r2SCAN+rVV10, harmonic predicts that orthorhombic InAuTe2 in Ibam has a lowest optical phonon at Γ (negative if imaginary) by r2SCAN of 19 cm⁻¹, a highest phonon at Γ without the LO shift by r2SCAN of 194 cm⁻¹, a lowest phonon among the waves that double the cell (negative if imaginary) by r2SCAN of -15 cm⁻¹, a most imaginary phonon (negative, or 0 if there is none) by r2SCAN of -15 cm⁻¹ and a top of the phonon spectrum by r2SCAN of 196 cm⁻¹.